Compound, Case, Method, Result
"third transition state in the aqueous cleavage of the Si-O bond of SiF-O at a corner of the cube Si8O12, whose other corners bear H (a cluster model of SiO2) by HF", "3 further explicit waters, etchant at 1 mol/L, associative path; at this point: Si-O breaks", ωB97M-V/SMD//B3LYP-D4, Si-O Wiberg bond order (bond to the leaving group) 0.28; IAO net charge q(Si) of the central atom 2.00 e; q_IAO(leaving O) -0.87 e
the third transition state in the aqueous cleavage of the Si-O bond of Si(OH)2F-OSiH3 (a cluster model of SiO2) by water, "1 further explicit water, in pure water, associative path; at this point: Si-O breaks", ωB97M-V/SMD//B3LYP-D4, Si-O Wiberg bond order (bond to the leaving group) 0.25; IAO net charge q(Si) of the central atom 1.95 e; q_IAO(leaving O) -0.86 e
"TS2 of the aqueous Si(OSiH3)3-OSiH3 + H2O reaction assisted by NH3 (Si–O cleavage, cluster model of SiO2)", "3 further explicit waters, etchant at 1 mol/L, associative path; at this point: Si-O breaks", ωB97M-V/SMD//B3LYP-D4, Si-O Wiberg bond order (bond to the leaving group) 0.19; IAO net charge q(Si) of the central atom 1.88 e; q_IAO(leaving O) -1.02 e
first intermediate in the aqueous cleavage of the Si-O bond of SiF3-OSiH3 (a cluster model of SiO2) by acid hydrolysis with H3O⁺, "4 further explicit waters, etchant at 1 mol/L, associative path; at this point: adduct", ωB97M-V/SMD//B3LYP-D4, Si-O Wiberg bond order (bond to the leaving group) 0.67; IAO net charge q(Si) of the central atom 2.04 e; q_IAO(leaving O) -1.00 e
second transition state in the aqueous cleavage of the Si-O bond of Si(NH2)(OH)2-OSiH3 (a cluster model of silicon oxynitride) by HF2⁻ with NH4⁺, "3 further explicit waters, etchant at 1 mol/L, its parts already together, associative path; at this point: Si-F forms", ωB97M-V/SMD//B3LYP-D4, Si-O Wiberg bond order (bond to the leaving group) 0.63; IAO net charge q(Si) of the central atom 1.88 e; q_IAO(leaving O) -1.03 e; Wiberg bond order of the Si–F bond being formed 0.13
first intermediate in the aqueous cleavage of the Si-O bond of SiF3-OZr(OH)3 (a cluster model of a silicate of Zr) by HF, "3 further explicit waters, etchant at 1 mol/L, associative path; at this point: adduct", ωB97M-V/SMD//B3LYP-D4, Si-O Wiberg bond order (bond to the leaving group) 0.76; IAO net charge q(Si) of the central atom 2.03 e; q_IAO(leaving O) -0.94 e
fifth transition state in the aqueous cleavage of the Si-O bond of Si(OH)F2-OSi(OH)3 (a cluster model of SiO2) by two HF, "3 further explicit waters, etchant at 1 mol/L, its parts already together, associative path; at this point: Si-O breaks", ωB97M-V/SMD//B3LYP-D4, Si-O Wiberg bond order (bond to the leaving group) 0.04; IAO net charge q(Si) of the central atom 2.06 e; q_IAO(leaving O) -0.91 e
the second transition state in the aqueous cleavage of the Si-O bond of Si(OH)3-OHf(OH)3 (a cluster model of a silicate of Hf) by F⁻, "3 further explicit waters, etchant at 1 mol/L, associative path; at this point: 2 H transfers", ωB97M-V/SMD//B3LYP-D4, Si-O Wiberg bond order (bond to the leaving group) 0.52; IAO net charge q(Si) of the central atom 1.89 e; q_IAO(leaving O) -0.91 e
SiO2 model cluster SiF3-OSi(OH)3 at the third transition state of its silicon–oxygen bond cleavage by HF in aqueous medium, "4 further explicit waters, etchant at 1 mol/L, associative path; at this point: H transfer", ωB97M-V/SMD//B3LYP-D4, Si-O Wiberg bond order (bond to the leaving group) 0.43; IAO net charge q(Si) of the central atom 1.99 e; q_IAO(leaving O) -0.93 e